{"formula": "fluorinated bixbyite In2O3(111), with 3.4 bridging F per nm², after replacing 3.4 O per nm² by 2 F each", "case": "removal of one surface atom as InF3(g), 1.78 nm² cell", "xc": "HSE06//r2SCAN+rVV10", "remark": "not checked against measurements; a rebuilt layer, which a real surface needn't reach; an upper bound", "ΔE_removal at the most favorable site found, with any ligands drawn from the surface [eV]": 3.84}
{"formula": "Si(100)-(2×1):H,OH (one OH and one H per dimer, every OH on the same side of the row) after substituting F for 1.7 OH per nm²", "case": "removal of one surface atom as SiF2(g), 1.18 nm² supercell", "xc": "r2SCAN+rVV10", "remark": "not checked against measurements; an upper bound", "ΔE_removal at the most favorable site found, with any ligands drawn from the surface [eV]": 5.15}
{"formula": "initially clean InP(110) after adsorption of 12.2 H atoms per nm²", "case": "removal of one surface atom as InH2(g), 1.47 nm² supercell", "xc": "rev-vdW-DF2//r2SCAN+rVV10", "remark": "not checked against measurements; a rebuilt layer, which a real surface needn't reach; an upper bound", "ΔE_removal at the most favorable site found, with any ligands drawn from the surface [eV]": 3.50}
{"formula": "hydroxyl-terminated m-HfO2 (-111), 2.3 terminal plus 2.3 bridging OH per nm², at a HF coverage of 1.5 per nm²", "case": "removal of one surface atom as H2O(g), 1.31 nm² supercell", "xc": "rev-vdW-DF2//r2SCAN+rVV10", "remark": "not checked against measurements; an upper bound", "ΔE_removal at the most favorable site found, with any ligands drawn from the surface [eV]": 1.14}
{"formula": "initially bare Cu(100), after adsorbing 7.9 Br per nm²", "case": "removal of one surface atom as CuBr2(g), 1.01 nm² cell", "xc": "rev-vdW-DF2//r2SCAN+rVV10", "remark": "not checked against measurements; an upper bound", "ΔE_removal at the most favorable site found, with any ligands drawn from the surface [eV]": 3.43}
{"formula": "initially clean RuAl(110) after adsorption of 12.0 Cl atoms per nm²", "case": "removal of one surface atom as Ru(g), 1.00 nm² supercell", "xc": "rev-vdW-DF2//r2SCAN+rVV10", "remark": "not checked against measurements; a rebuilt layer, which a real surface needn't reach; an upper bound; r2SCAN+rVV10's magnetism here may be an artefact", "ΔE_removal at the most favorable site found, with any ligands drawn from the surface [eV]": 6.67}
{"formula": "hydroxylated rutile SnO2(110), with 4.7 terminal OH and 4.7 bridging OH per nm², after replacing 7.0 OH per nm² by F", "case": "removal of one surface atom as SnF4(g), 1.29 nm² supercell", "xc": "r2SCAN+rVV10", "remark": "not checked against measurements; an upper bound; sensitive to the slab's thickness", "ΔE_removal at the most favorable site found, with any ligands drawn from the surface [eV]": 7.64}
{"formula": "initially bare Pt(111), after adsorbing 3.7 H per nm²", "case": "removal of one surface atom as PtH(g), 0.80 nm² cell", "xc": "rev-vdW-DF2//r2SCAN+rVV10", "remark": "not checked against measurements; an upper bound; r2SCAN+rVV10's magnetism here may be an artefact", "ΔE_removal at the most favorable site found, with any ligands drawn from the surface [eV]": 6.15}
{"formula": "OH-terminated 4H-SiC(0001) (one OH per surface Si) with 6.1 OH/nm² replaced by F", "case": "removal of one surface atom as SiF4(g), 0.98 nm² supercell", "xc": "RPBE//r2SCAN+rVV10", "remark": "not checked against measurements; an upper bound; on the hexagonally stacked one of this polytype's two terraces; the starting surface has a lower form", "ΔE_removal at the most favorable site found, with any ligands drawn from the surface [eV]": 7.73}
{"formula": "hydroxylated wurtzite ZnO(0001), with 5.6 bridging OH per nm², after adsorbing 7.4 HCl per nm²", "case": "removal of one surface atom as ZnCl2(g), 1.08 nm² cell", "xc": "RPBE//r2SCAN+rVV10", "remark": "not checked against measurements; a rebuilt layer, which a real surface needn't reach; an upper bound; the polar slab has an unscreened field", "ΔE_removal at the most favorable site found, with any ligands drawn from the surface [eV]": 0.98}
{"formula": "initially clean amorphous InGaZnO4 with 1.7 O atoms per nm² each replaced by 2 Cl", "case": "removal of one surface atom as GaCl3(g), 1.16 nm² supercell", "xc": "RPBE//r2SCAN+rVV10", "remark": "not checked against measurements; an upper bound; one patch of a glass that a learned potential made", "ΔE_removal at the most favorable site found, with any ligands drawn from the surface [eV]": 3.79}
{"formula": "Si0.5Ge0.5(100)-(2×1), initially with one H on each dimer atom, in which 3.3 H per nm² have been swapped for Cl", "case": "removal of one surface atom as GeCl4(g), 1.23 nm² supercell", "xc": "rev-vdW-DF2//r2SCAN+rVV10", "remark": "not checked against measurements; an upper bound; one random arrangement of the alloy", "ΔE_removal at the most favorable site found, with any ligands drawn from the surface [eV]": 7.50}
{"formula": "hydroxylated α-Al2O3(0001) with 15.3 bridge-bonded OH per nm², after HF adsorption of 5.8 per nm²", "case": "removal of one surface atom as AlF3(g), 1.37 nm² supercell", "xc": "r2SCAN+rVV10", "remark": "not checked against measurements; a rebuilt layer, which a real surface needn't reach; an upper bound", "ΔE_removal at the most favorable site found, with any ligands drawn from the surface [eV]": 4.85}
{"formula": "initially bare TiN(100), after adsorbing 5.6 F per nm²", "case": "removal of one surface atom as TiF(g), 0.71 nm² cell", "xc": "RPBE//r2SCAN+rVV10", "remark": "not checked against measurements; an upper bound", "ΔE_removal at the most favorable site found, with any ligands drawn from the surface [eV]": 6.60}
{"formula": "initially bare cubic TaN(100), after replacing 10.4 N per nm² by O", "case": "removal of one surface atom as TaO2(g), 0.77 nm² cell", "xc": "rev-vdW-DF2//r2SCAN+rVV10", "remark": "not checked against measurements; a rebuilt layer, which a real surface needn't reach; an upper bound; its electronic state is in doubt; r2SCAN+rVV10's magnetism here may be an artefact; the starting surface has a lower form", "ΔE_removal at the most favorable site found, with any ligands drawn from the surface [eV]": 9.07}
{"formula": "hydroxylated bixbyite Y2O3(111), with 3.1 bridging OH per nm², after adsorbing 4.1 HF per nm²", "case": "removal of one surface atom as YF3(g), 1.94 nm² cell", "xc": "HSE06//r2SCAN+rVV10", "remark": "not checked against measurements; an upper bound", "ΔE_removal at the most favorable site found, with any ligands drawn from the surface [eV]": 5.28}